B3LYP-D4/C-PCM with 12 explicit outer waters run on neutral complex [Bi(SO₄)(OH)(H₂O)₆] in water, square antiprismatic, singlet, ligand bound by 1 sulfuryl O; ligand, in any protonation state: sulfate finished: ⟨d(Bi–O_sulfuryl)⟩ = 2.440 Å, mean Bi–O(hydroxo) distance = 2.248 Å, mean bond length ⟨Bi–Ow⟩ = 2.621 Å, number of hydrogen bonds donated to outer-sphere water molecules = 9, number of hydrogen bonds accepted from outer-sphere water molecules = 9